Simulation summary

Within ωB97M-V//ωB97X-D3(BJ), gaseous IrCp(vtms) (name: (cyclopentadienyl)(vinyltrimethylsilane)iridium) is found to have an Ir 5d weight in the excess-electron MO of the rearranged anion of 56 %, a C 2p weight in the excess-electron MO of the rearranged anion of 34 % and an rms radius of the added electron's orbital after rearrangement of the anion of 1.9 angstrom.